Computed values

SnMgGd(001) (I4/mmm, #139) was studied in DFT (r2SCAN), where its work function equals 3.09 eV.
Within DFT (r2SCAN), ω-Al7Cu2Rh(102) is found to have a work function of 4.27 eV.
Rh2SrB2(111) (Fddd, #70) was studied in DFT (r2SCAN), where its work function equals 2.65 eV.
SnSc2Sb(10-14) (R-3m, #166) was studied in DFT (r2SCAN), where its work function equals 4.38 eV.